crystal & symmetry & case & method & remark & result \\
\hline
Ba4O2TeSe & Amm2 & - & MACE-MPA-0 (machine-learned potential) & without LO-TO splitting & highest zone-center phonon 333 cm⁻¹ \\
IrLa2Ba & No. 166 & biaxial ε∥ = +1%, (0001) plane & PBEsol & - & density of states within about 0.2 eV of the Fermi level 0.911 states/eV per atom; energy relative to the unstrained cell 1.571 meV/atom; mean in-plane stress, positive in tension 0.605 GPa \\